| Crystal | System | Theory | Remark | Result |
|---|---|---|---|---|
| bare Cu(111) slab | reaction HfCp(NMe2)3 → C11H22HfN3* + H* (by C-H scission; HfCp(NMe2)3 = (cyclopentadienyl)tris(dimethylamido)hafnium) at a full inhibitor layer of butanoic acid (bound by nPrCOOH → C4H7O2* + ½ H2; 6.1 per nm²), 1.48 nm² surface unit cell, gas-phase pressure of 10 Pa | transition-state theory on r2SCAN+rVV10 | not checked against measurements; a surface atom is drawn up, over an unknown barrier; from a constrained structure, not a true saddle; the inhibitors move aside, over an unknown barrier; with estimated vibrations | Arrhenius parameter E$_{a}$ for the rate constant from the adsorbed state at 250 °C 3.67 eV; log10 of the prefactor of the reaction from the adsorbed state in s⁻¹ at 250 °C 12.7; log10 k$_{fwd}$ (k$_{fwd}$ in s⁻¹, adsorbed reactant) at 250 °C -22.6; base-10 logarithm of the reactive sticking coefficient, 250 °C -37.5 |
| HfO$_{2}$ (amorphous, bare surface) | reaction [C6H5N]H* + Ru(EtCp)2 → [C6H5N]Ru(EtCp)* + EtCpH (Ru(EtCp)2 = bis(ethylcyclopentadienyl)ruthenium) at a full inhibitor layer of aniline (bound by aniline → C6H6N* + H*; 1.7 per nm²), 1.19 nm² surface unit cell, gas-phase pressure of 10 Pa | transition-state theory on rev-vdW-DF2//r2SCAN+rVV10 | not checked against measurements; crowded by its periodic images; one patch of a glass that a learned potential made; with estimated vibrations | Arrhenius parameter E$_{a}$ for the rate constant from the adsorbed state at 250 °C 3.18 eV; log10 k$_{fwd}$ (k$_{fwd}$ in s⁻¹, adsorbed reactant) at 250 °C -16.7 |
| bare TiN(100) | reaction [C5H7O2]* + Ru(cymene)(chd) → [C5H7O2]Ru(cymene)* + chd (Ru(cymene)(chd) = (1,3-cyclohexadiene)(p-cymene)ruthenium) at a full inhibitor layer of acetylacetone (enol) (bound by Hacac → C5H7O2* + ½ H2; 3.4 per nm²), less one molecule per cell,, 1.78 nm² cell, gas at 10 Pa | transition-state theory on rev-vdW-DF2//r2SCAN+rVV10 | not checked against measurements; a higher saddle may lie on the way; from a constrained structure, not a true saddle; its electronic state is in doubt; with estimated vibrations | Arrhenius parameter E$_{a}$ for the rate constant from the adsorbed state at 250 °C 2.92 eV; log10 k$_{fwd}$ (k$_{fwd}$ in s⁻¹, adsorbed reactant) at 250 °C -15.6 |
| amorphous SiO$_{2}$ surface bearing 4.1 OH groups per nm² | reaction O-H* + MoCl5 → O-MoCl4* + HCl at a full inhibitor layer of (dimethylamino)dimethyl(octyl)silane (bound by SiMe2(nOct)(NMe2) + H* → SiC10H23* + C2H7N; 2.8 per nm²), less one molecule per cell,, 1.45 nm² surface unit cell, gas-phase pressure of 10 Pa | transition-state theory on HSE06-D3(BJ)//r2SCAN+rVV10 | not checked against measurements; one patch of a glass that a learned potential made; the reference layer relaxed to a lower form; the slab has a lower form; with estimated vibrations | Arrhenius parameter E$_{a}$ for the rate constant from the adsorbed state at 400 °C 0.51 eV; log10 k$_{fwd}$ (k$_{fwd}$ in s⁻¹, adsorbed reactant) at 400 °C 6.8; log10 of the reverse rate constant in s⁻¹ at 400 °C 9.9; base-10 logarithm of the reactive sticking coefficient, 400 °C -5.2 |